Computed values

Crystal  Symmetry  observed  Theory  Result
Ti3ZnC2 MAX phase  -  -  PBEsol  bulk modulus 156 GPa
HgCd4Te5  #82  -  r2SCAN+rVV10  bulk modulus 43 GPa
Nb6PdPt  Pm-3  -  r2SCAN  magnetic moment 0.00 μB/atom
SrAg8Ga4  #139  -  r2SCAN  shear modulus 22 GPa; Young's modulus E 59 GPa
La2In  P-6m2  -  r2SCAN  ΔE_f -0.49 eV/atom
YTa3O9  #11  -  HSE06  calculated bandgap 4.93 eV
Fe8Co2Si  #12  -  r2SCAN  magnetic moment 2.21 μB/atom
RuBe2  #227  -  r2SCAN  volume 9.5 Å³/atom
stannite Ag2CdGeSe4  -  -  r2SCAN  volume 26.4 Å³/atom
CdZnSi2P4  #82  -  a learned potential, quasi-harmonic to first order, on a structure that the potential relaxed and DFT didn't  MLIP-predicted c-axis CTE at 300 K 0.9 10⁻⁶/K
MnPt2Se6  #162  -  r2SCAN  volume 23.3 Å³/atom
CsMnCrF6  #74  CsMnCrF6 (cubic, Fd-3m): density = 4.08 g/cm³ (pycnometry)  r2SCAN+U  crystallographic density D_x 4.01 g/cm³; formation energy with respect to competing phases -25 meV per atom